LaPt2O4 (I41/a, no. 88) | r2SCAN meta-GGA | bulk modulus B0: 161 GPa
V2Ru5Rh (I4/mmm) | r2SCAN meta-GGA | bulk modulus B0: 298 GPa
Ca2PtGa3 (Cm, no. 8) | r2SCAN meta-GGA | bulk modulus B0: 67 GPa
VMnNi2 (P4/mmm) | r2SCAN meta-GGA | bulk modulus B0: 169 GPa
VMn4Co10Si5 (R-3m) | r2SCAN meta-GGA | bulk modulus B0: 234 GPa
Sc4GaS3 (I4/mmm) | r2SCAN meta-GGA | bulk modulus B0: 94 GPa
Pt3In4 (R-3m, no. 166) | r2SCAN meta-GGA | bulk modulus B0: 113 GPa
MgNiFe4O8 (R3m, no. 160) | r2SCAN+U | bulk modulus B0: 183 GPa